[PBEsol] Sr2Cu in I4/mmm, no. 139: bulk modulus K = 22 GPa